Calculated properties

La1 Nb1 Se4 (P2/c) by r2SCAN+D3(BJ) (remark: doubtful) -> mean electronic relative permittivity 11.23, long-wavelength refractive index (mean over directions) 3.351
Cd1 F6 Tl2 Zn1 (P4/mmm) by PBEsol -> mean electronic relative permittivity 3.393, long-wavelength refractive index (mean over directions) 1.842, birefringence (extraordinary less ordinary index) 0.003, lowest optical phonon at the zone centre (negative if imaginary) -37.88 cm⁻¹
Ge2 P3 Sb1 Zn2 (C2) by PBEsol (remark: doubtful) -> mean electronic relative permittivity 15.07, long-wavelength refractive index (mean over directions) 3.881
Cs1 K1 O3 Pb2 (C2) by PBEsol -> mean electronic relative permittivity 4.902, long-wavelength refractive index (mean over directions) 2.214
Cs2ThI6 (P-3m1) by PBEsol -> mean electronic relative permittivity 3.993, long-wavelength refractive index (mean over directions) 1.998, birefringence (extraordinary less ordinary index) -0.038
Cs1 I4 K2 Rb1 (P2/m), at 4 GPa by r²SCAN -> mean electronic relative permittivity 3.048, long-wavelength refractive index (mean over directions) 1.746
CsZnAs (C2/m), at 1 GPa by PBEsol (remark: doubtful) -> mean electronic relative permittivity 7.799, long-wavelength refractive index (mean over directions) 2.793
S2 Se1 Te1 Zn4 (Amm2) by PBEsol (remark: doubtful) -> mean electronic relative permittivity 7.303, long-wavelength refractive index (mean over directions) 2.702
Al5 As2 P2 Sb1 (C2) by r2SCAN+D4 -> mean electronic relative permittivity 8.411, long-wavelength refractive index (mean over directions) 2.900
Cs3 Li2 P2 Rb1 (Pm), -1.5% [100] uniaxial strain by r2SCAN+D3(BJ)-ATM -> mean electronic relative permittivity 5.451, long-wavelength refractive index (mean over directions) 2.335
Ag1 Al1 Cd2 Se4 (I-42m) by PBEsol (remark: doubtful) -> mean electronic relative permittivity 7.706, mean lattice thermal conductivity at 300 K 2.323 W/(m K), lattice thermal conductivity across the c axis at 300 K 2.360 W/(m K), lattice thermal conductivity along the c axis at 300 K 2.249 W/(m K), mean lattice thermal conductivity at 300 K with a single isotope of each element 2.336 W/(m K), long-wavelength refractive index (mean over directions) 2.776
Br1 Cl3 Cs1 O1 Ta1 (P1) by r²SCAN -> mean electronic relative permittivity 3.194, long-wavelength refractive index (mean over directions) 1.787